Calculated properties

r2SCAN gives the (100) surface of TiNiPd2 (P4/mmm) (no spin) a surface energy per unit area of 2.2 J/m^2.